* Y2NiF8 (space group C2/m), (110) surface, film 11.0 angstroms in thickness: LDA electron affinity 4.83 eV
* SrRuOsO6 (space group P312), (11-20) surface, film 7.9 angstroms in thickness: PBEsol electron affinity 4.91 eV
* ordered Cd0.6Zn0.4S, (100)-oriented film, ~8 Å thick ({110} of the parent cubic lattice), outermost S replaced by Te: r2SCAN electron affinity 3.53 eV
* CuBSSe (space group Cc), (010) surface, 10.8 Å film: PBEsol electron affinity 4.07 eV
* Ca2LaSbO6 (space group P21/c), (001) surface, 12.3 Å film: HSE06 (remark: doubtful: the cells may differ in a second way, such as a distortion that only some of them made, so their differences needn't come from the stated change) electron affinity 1.24 eV
* RbAu2PSe4 (space group I222), (010) surface, film 12.0 angstroms in thickness: HISS electron affinity 3.18 eV
* Cd2HgZn2Se5 (space group R3m), (11-20) surface, 6.3 Å film: SG4 electron affinity 4.05 eV
* LiSnBr3 (space group Cmc2_1), 2D form, 2L: HSE12 electron affinity 3.17 eV
* CaYAuSn (space group F-43m), (110) surface, film 5.2 angstroms in thickness: PBEsol electron affinity 3.12 eV
* InGa5TeSe5, neutral selenium-site vacancy (VSe) (site 1 of 5) in a sheet, supercell of 36 atoms: SOGGA (remark: doubtful) electron affinity 4.53 eV
* 2H-BaNiO3 (space group P6_3/mmc), (11-20) surface, film 5.6 angstroms in thickness: r2SCAN+rVV10 electron affinity 3.29 eV
* MgGa2Te4 (space group I-42m), (101) surface, film 16.1 angstroms in thickness: r2SCAN electron affinity 4.30 eV
* CuPtBiS3 (space group P2_12_12_1), (001) surface, film 6.2 angstroms in thickness: HISS electron affinity 4.11 eV
* LiSrP (space group P6_3/mmc), (11-20) surface, film 8.7 angstroms in thickness: HSE06 electron affinity 2.04 eV
* CsHg2InSe4 (space group I222), (010) surface, film 12.6 angstroms in thickness: SOGGA electron affinity 3.86 eV
* VSe2H (space group R3m), sheet, 5 layers: vdW-DF3-opt1 (remark: doubtful) electron affinity 4.70 eV